hydroxylated β-Ga2O3(010), with 5.8 terminal OH and 5.8 bridging OH per nm², surface Ga atom (bonded to 5 O, and to O of the adsorbate; 1.8 Å below the adsorbate-free surface's top heavy atom) beside the adsorbed product of the step O-GaMe2* + N2O → O-GaMe(OMe)* + N2 (earlier: GaMe3 binds at O-H and loses Me as CH4), coverage 0.73 per nm²; r²SCAN ΔSCF on r²SCAN+rVV10 geometries (remark: its lab check passed, but had no case like this; the product may have lower forms); Ga 2p3/2 chemical shift referenced to the substrate's own Ga 2p3/2 line: -0.15 eV; initial-state Ga 2p3/2 chemical shift referenced to the substrate signal: -0.36 eV; screening component of the substrate-referenced gallium 2p3/2 binding-energy shift: 0.21 eV